r²SCAN+rVV10 gives Ti2Ru3Ni2Al3 (P4mm) an average DOS within approximately ±0.2 eV of the Fermi level of 0.311 states/eV per atom. DFT (r2SCAN) gives trigonal Sn$_2$CuNi$_8$Pt (P3m1) a mean atomic volume of 12.4 Å³/atom. hybrid DFT (HSE06) gives orthorhombic GaAlSe$_3$ (Pmm2) a ΔE$_f$ of -0.84 eV/atom. DFT (r2SCAN) gives C11b AlCr$_2$ (I4/mmm) (under 6 GPa pressure) a relative volume change of -2.801 %. DFT (r2SCAN) gives CoPtO$_2$ delafossite (+3.38% [1$\bar{1}$00]/[0001] shear strain) an average DOS within approximately ±0.2 eV of the Fermi level of 0.119 states/eV per atom, an E$_{strained}$ − E$_{unstrained}$ of 3.138 meV/atom and a τ$_{shear}$ of 2.913 GPa. hybrid DFT (HSE06) gives MnPt2Co3 (C2/m) an average DOS within approximately ±0.2 eV of the Fermi level of 0.283 states/eV per atom, a degree of spin polarisation around E$_F$ of -32.43 % and a largest local spin magnetic moment μ$_{spin}$ of 3.997 Bohr magnetons. WC predicts that HgTl2PbBr4 (C2/m) has a m$_e$* of 0.31 m0. DFT-LDA predicts that tetragonal AgPt$_6$Sc (P4/mmm) (under biaxial strain of +1.6% in the (001) plane) has an average DOS within approximately ±0.2 eV of the Fermi level of 0.994 states/eV per atom, an E$_{strained}$ − E$_{unstrained}$ of 7.051 meV/atom and a ⟨σ$_∥$⟩ (tension positive) of 4.337 GPa.